Simulation summary

According to DFT (r2SCAN), Ca4 Mg1 Pt1 (No. 216) has an unscreened free-electron (Drude) plasma energy of 2.42 eV, a lowest volume plasmon energy Ep of 9.85 eV, a LSPR quality factor −ε′/ε″ (λ = 633 nm) of 1.2, a solar absorptance αs (opaque) of 32 %, a T_lum (film thickness 10 nm) of 50 % and a mean interband ε″ (800–2500 nm) of 32.